Simulation summary

At the r2SCAN+rVV10 level, monoclinic Sn2OF2 (C2/m) ((001)-plane biaxial strain: -0.5%) (remark: doubtful: the k-points may have missed a band edge, or a crossing of bands) shows a direction-averaged hole mass m_h (harmonic mean) of 0.817 m₀.
Experiment gives AlSb (zincblende, F-43m) a static permittivity of 11. At the GGA-PBEsol level, wurtzite AlSb (remark: doubtful) shows a static relative permittivity of 13.
According to HSE, ZnCd3S4 (Pm) (P1 order with 42% unlike pairs) has a computed E_g of 2.3 eV.
At the r²SCAN level, trigonal SnNiAuBi (P3m1) shows a DOS near E_F (about ±0.2 eV) of 0.452 states/eV per atom and an average band velocity magnitude at E_F of 7.642 10⁵ m/s.